transition-state theory on HSE06-D3(BJ)//r²SCAN+rVV10 gives the etch step (*O)2SiF(OH) + HF(g) + NH3(g) → (*O)SiF2(OH) + *OH + NH3(g) (HF breaking the Si-O back bond, with NH3 as the proton's relay) on OH-terminated α-quartz SiO2(0001) (9.7 geminal silanols/nm²) (1.44 nm² cell) (remark: r2SCAN+rVV10 missed its lab check on barriers) a log10 of the first-order rate constant in s⁻¹ for reaction of the adsorbed reactant at 25 °C of -8.6, a log10 of the first-order rate constant in s⁻¹ for reaction of the adsorbed reactant at 250 °C of 0.5 and a log10 of the first-order rate constant in s⁻¹ for reaction of the adsorbed reactant at 600 °C of 5.4.
transition-state theory on HSE06-D3(BJ)//r²SCAN+rVV10 with a ωB97M-V cluster correction gives the reaction NH3(g) → NH2* + H* (dissociative adsorption) at the two atoms of one dimer (bare Ge and bare Ge) on otherwise Cl-covered Ge(001)-2×1 (2.56 nm² cell) (remark: r2SCAN+rVV10 missed its lab check on barriers) a log₁₀ of the first-order rate constant for reaction from the adsorbed state, in s⁻¹, at 300 °C of -2.7, a log₁₀ of the first-order rate constant for reaction from the adsorbed state, in s⁻¹, at 400 °C of -0.5 and a log₁₀ of the first-order rate constant for reaction from the adsorbed state, in s⁻¹, at 500 °C of 1.3.
transition-state theory on ωB97M-V//r²SCAN+rVV10 gives the etch step (*N)2(*NH)SiF + HF(g) + HF(g) → (*N)2SiF2···*NH2 + HF(g) (HF adding across the Si-N back bond (to *NH), with a second HF as the proton's relay) on β-Si3N4(0001) surface with 6.0 NH2 and 6.0 NH groups per nm² (1.50 nm² cell) (remark: r2SCAN+rVV10 missed its lab check on barriers; a higher saddle may lie on the way; the products lie above the transition state) a log10 of the first-order rate constant in s⁻¹ for reaction of the adsorbed reactant at 25 °C of -6.1, a log10 of the first-order rate constant in s⁻¹ for reaction of the adsorbed reactant at 250 °C of 1.7 and a log10 of the first-order rate constant in s⁻¹ for reaction of the adsorbed reactant at 600 °C of 5.8.
transition-state theory on r²SCAN+rVV10 predicts that the reaction O-H* + SiMeCl3 → O-SiMeCl2* + HCl (first ligand exchange) on hydroxylated α-phase Al2O3(0001) at 15.3 bridging OH per nm² (1.37 nm² cell) (remark: this method missed its lab check on barriers) has a log10 of the first-order rate constant in s⁻¹ for barrier crossing from the adsorbed state at 300 °C of 3.0 and a log10 of the first-order rate constant in s⁻¹ for barrier crossing from the adsorbed state at 400 °C of 4.4.
transition-state theory on HSE06-D3(BJ)//r²SCAN+rVV10 predicts that the reaction O-H* + SnCl4 → O-SnCl3* + HCl (first ligand exchange) on hydroxylated β-Ga2O3(010) with 5.8 terminal and 5.8 bridging OH/nm² (1.37 nm² cell) (remark: r2SCAN+rVV10 missed its lab check on barriers; the products lie above the transition state) has a log₁₀ of the first-order rate constant for reaction from the adsorbed state, in s⁻¹, at 100 °C of -5.0, a log₁₀ of the first-order rate constant for reaction from the adsorbed state, in s⁻¹, at 200 °C of -1.3, a log₁₀ of the first-order rate constant for reaction from the adsorbed state, in s⁻¹, at 300 °C of 1.2 and a log₁₀ of the first-order rate constant for reaction from the adsorbed state, in s⁻¹, at 400 °C of 2.8.
transition-state theory on RPBE//r²SCAN+rVV10 gives the reaction Cl* + H* → HCl(g) (recombinative desorption) at two bonded surface atoms (In-Cl and Sb-H) on otherwise bare InSb(110) (1.80 nm² cell) (remark: r2SCAN+rVV10 missed its lab check on barriers) a log10 of the rate constant in s⁻¹ at 300 °C of 4.9, a log10 of the rate constant in s⁻¹ at 400 °C of 6.1 and a log10 of the rate constant in s⁻¹ at 500 °C of 7.0.
transition-state theory on RPBE//r²SCAN+rVV10 predicts that the reaction O-H* + ZnCl2 → O-ZnCl* + HCl (first ligand exchange) on hydroxylated monoclinic-phase HfO2(-111) at 2.3 terminal plus 2.3 bridging OH per nm² (1.31 nm² cell) (remark: r2SCAN+rVV10 missed its lab check on barriers) has a log10 of the first-order rate constant in s⁻¹ for barrier crossing from the adsorbed state at 100 °C of -13.8, a log10 of the first-order rate constant in s⁻¹ for barrier crossing from the adsorbed state at 200 °C of -7.9, a log10 of the first-order rate constant in s⁻¹ for barrier crossing from the adsorbed state at 300 °C of -4.2 and a log10 of the first-order rate constant in s⁻¹ for barrier crossing from the adsorbed state at 400 °C of -1.5.
transition-state theory on RPBE//r²SCAN+rVV10 predicts that the reaction O-ZnMe* + H2O → O-Zn(OH)* + CH4 (co-reactant's ligand exchange; following O-H* + ZnMe2 → O-ZnMe* + CH4; the grafted Zn is bonded to one O and one OH of the surface) on hydroxylated rutile SnO2(110) with 4.7 terminal OH and 4.7 bridging OH per nm² (1.29 nm² cell) (remark: r2SCAN+rVV10 missed its lab check on barriers; sensitive to the slab's thickness) has a log₁₀ of the first-order rate constant for reaction from the adsorbed state, in s⁻¹, at 300 °C of 2.8.
transition-state theory on r²SCAN+rVV10 gives the reaction GeH3SiH3(g) → GeH2SiH3* + H* (dissociative adsorption) at the two atoms of one dimer (bare Si and bare Si) on otherwise Cl-covered Si(001)-2×1 (2.36 nm² cell) (remark: this method missed its lab check on barriers) a log10 of the first-order rate constant in s⁻¹ for barrier crossing from the adsorbed state at 800 °C of 10.9 and a log10 of the first-order rate constant in s⁻¹ for barrier crossing from the adsorbed state at 1000 °C of 11.1.
transition-state theory on r²SCAN+rVV10 predicts that the reaction GeCl3* + H* → GeCl2* + HCl(g) (elimination from an adsorbed fragment; the group's Cl leaves with the other site's H, and its Ge atom bonds to that site) at two bonded surface atoms (Ge-GeCl3 and Ge-H) on Si(110) with all other surface sites terminated by H (1.25 nm² cell) (remark: not checked against measurements; the saddle may be that of another motion) has a log₁₀(k/s⁻¹) for barrier crossing at 400 °C of -0.6, a log₁₀(k/s⁻¹) for barrier crossing at 600 °C of 2.9, a log₁₀(k/s⁻¹) for barrier crossing at 800 °C of 5.1 and a log₁₀(k/s⁻¹) for barrier crossing at 1000 °C of 6.6.
transition-state theory on rev-vdW-DF2//r²SCAN+rVV10 gives the ligand transfer Cl* + Hhfac → hfac* + HCl, which hands hfac to a top Ga atom (originally bonded to 3 N and 2 Cl) on GaN(0001), with three Cl for every four top Ga atoms (1.05 nm² cell) (remark: r2SCAN+rVV10 missed its lab check on barriers; a higher saddle may lie on the way; a lower path may exist; the polar slab has an unscreened field) a log10 of the first-order rate constant in s⁻¹ for reaction of the adsorbed reactant at 150 °C of -6.7, a log10 of the first-order rate constant in s⁻¹ for reaction of the adsorbed reactant at 250 °C of -3.2 and a log10 of the first-order rate constant in s⁻¹ for reaction of the adsorbed reactant at 350 °C of -0.7.
transition-state theory on HSE06-D3(BJ)//r²SCAN+rVV10 gives the etch step *NH2 + *NH → *N + NH3(g) (NH3 forming from NH2 and a neighbouring NH; once the site has reacted with 3 HBr) on bare AlN(10-10) (0.93 nm² cell) (remark: not checked against measurements; the initial surface may have a lower form; the products lie above the transition state) a log10(k/s⁻¹) for barrier crossing at 25 °C of -39.1, a log10(k/s⁻¹) for barrier crossing at 250 °C of -16.5 and a log10(k/s⁻¹) for barrier crossing at 600 °C of -4.4.
transition-state theory on HSE06-D3(BJ)//r²SCAN+rVV10 predicts that the reaction I* + H* → HI(g) (recombinative desorption) at an adatom and the nearest rest atom (Ge-I and Sn-H) on otherwise clean Ge(111)-2×2 with adatoms (1.66 nm² cell) (remark: r2SCAN+rVV10 missed its lab check on barriers; the products lie above the transition state; the saddle may be that of another motion) has a log10 of the rate constant in s⁻¹ at 300 °C of 4.1, a log10 of the rate constant in s⁻¹ at 400 °C of 5.4 and a log10 of the rate constant in s⁻¹ at 500 °C of 6.5.